First-principles data

Formula & Case & Functional & Remark & Stable charge with the Fermi level at the VBM of GaN [e] & Stable charge with the Fermi level at the CBM of GaN [e] \\
\hline
(V_N + 2H) defect near the interface of Si3N4 on the polar surfaces of GaN & interface 1 between GaN (Ga face, (0001)) and amorphous Si3N4, 5.1 Å into the Si3N4 & DFT-r2SCAN & one site in one model; shallow levels aren't counted; the passivant doesn't stay bonded at the defect; includes a wider rearrangement of the stack & 3 & 1 \\
interface-adjacent O interstitial in the Al2O3/GaN(0001) heterostructure & 2.2 Å into the GaN from interface 1, the Ga face, (0001), of GaN against Al2O3, bonded to 4 Ga at charge +2, bonded to 3 Ga at charge -2 & DFT-HSE06 & one site in one model; shallow levels aren't counted; includes a wider rearrangement of the stack; the defect moves or rebonds away from this site; its depth differs with its charge & 2 & -2 \\